brownmillerite Ca2Fe2O5 by r2SCAN+U → centroid of the Ca-projected phonon DOS 213 1/cm, centroid of the Fe-projected phonon DOS 263 1/cm, centroid of the O-projected phonon DOS 399 1/cm
ZnAl2Se3S in P1, electrons by HSE06 with spin–orbit coupling → S at carrier concentration 1e+18 cm⁻³ and T = 300 K -313 uV/K, S at carrier concentration 1e+19 cm⁻³ and T = 300 K -137 uV/K, S at carrier concentration 1e+20 cm⁻³ and T = 300 K -46 uV/K
heterogenite (CoO2H) in R-3m by r2SCAN+U → calculated band gap 2.66 eV
As4 Cd1 Ga4 Se1 in R3m by r2SCAN with spin–orbit coupling (remark: The undoped crystal's own electrons and holes change the coefficient by 10 μV/K or more up to 10¹⁸ per cm³ at 900 K, and the second set's often at heavier doping and lower temperature too. Those values hang on the gap, and on giving electrons and holes the same relaxation time. r2SCAN usually makes a gap too narrow. HSE06 gives these bands a gap of 1.04 eV) → intrinsic a-axis conductivity per unit relaxation time (σ_a/τ) at T = 600 K 0.0054 ×10¹⁸ per Ω m s, intrinsic a-axis conductivity per unit relaxation time (σ_a/τ) at T = 900 K 0.080 ×10¹⁸ per Ω m s, ratio of c-axis electrical conductivity to relaxation time at 600 K without doping 0.0040 ×10¹⁸ per Ω m s, ratio of c-axis electrical conductivity to relaxation time at 900 K without doping 0.060 ×10¹⁸ per Ω m s
Bi2 Ca2 O2 Se3 in C2/m by HSE06 with spin–orbit coupling → ratio of electrical conductivity to relaxation time at 600 K without doping 0.00051 ×10¹⁸ per Ω m s, ratio of electrical conductivity to relaxation time at 900 K without doping 0.024 ×10¹⁸ per Ω m s
Y-Pd-In compound Y2Pd2In in P4/mbm by r2SCAN → TCR at 300 K 0.35 % per K, ρ(77 K) 7.8 μΩ-cm, resistivity of a 8 nm nanowire along the most favorable of the three axes at 300 K 39 μΩ-cm, current-weighted MFP at 300 K 6.1 nm, transport relaxation time τ_tr (Drude model, 300 K) 10 fs, electronic thermal conductivity κ_e at 300 K estimated using the Wiedemann-Franz law 19 W/m-K
calcium iron fluoride (CaFe2F10) in Pc by r2SCAN+U and HSE06 → elastic modulus c11 21.5 GPa, elastic modulus c12 21.6 GPa, elastic modulus c13 11.9 GPa, elastic modulus c22 45.8 GPa, elastic modulus c23 16.1 GPa, elastic modulus c33 56.6 GPa
barium lanthanum oxide (BaLa2O4) in Pnma, holes by HSE06 with spin–orbit coupling (remark: The holes are so heavy that they may hop rather than move in bands, which the calculation assumes) → S at carrier concentration 1e+18 cm⁻³ and T = 600 K 787 uV/K, S at carrier concentration 1e+19 cm⁻³ and T = 600 K 589 uV/K, S at carrier concentration 1e+20 cm⁻³ and T = 600 K 391 uV/K, S at carrier concentration 1e+21 cm⁻³ and T = 600 K 200 uV/K